fluorinated α-Al2O3(1-102), with 8.2 terminal F and 8.2 bridging F per nm², recoil ejection of AlF from the surface, kick along the outward normal to the group AlF as a whole with ligands that it shared with its neighbours, which has 5 Al-O and 2 F-Al bonds to the surface and whose Al lies 3.19 Å below the highest atom, 1.22 nm² cell at 0 K, one trajectory after a recoil of 21.16 eV by r²SCAN molecular dynamics -> magnetic moment within the AlF's atomic spheres (at 5.82 fs) 0.00 μB, magnetic moment within the AlF's atomic spheres (at 12.35 fs) 0.00 μB, magnetic moment within the AlF's atomic spheres (at 20 fs) 0.00 μB, magnetic moment within the AlF's atomic spheres (at 28.07 fs) 0.00 μB, magnetic moment within the AlF's atomic spheres (at 37.5 fs) 0.00 μB, magnetic moment within the AlF's atomic spheres (at 47.71 fs) 0.00 μB